First-principles data

hexagonal LuHI$_2$ in P6$_3$/mmc by HSE06 → calculated E$_g$ 3.67 eV
Tl3AsSe4 in Pnma by r2SCAN + SOC → hole-band spin splitting 0.00 meV, valence-band spin-splitting strength α$_v$ 0.00 eV Å, conduction-band spin splitting Δ$_c$ 0.00 meV, spin-splitting strength α in the conduction band 0.00 eV Å